compound & case & functional & r(N-H) [Å] & r(N-C) [Å] & nitrogen–copper bond distance to the surface [Å] & height above the topmost non-hydrogen atom of the adsorbate-free surface [Å] \\
\hline
adsorbate-free Cu(111) & N atom (bonded to 2 H and C, and to Cu of the surface) of intact adsorbed (3-aminopropyl)triethoxysilane, adsorption density 0.67 nm⁻² & r2SCAN+rVV10 & 1.02 & 1.48 & 2.10 & 2.3 \\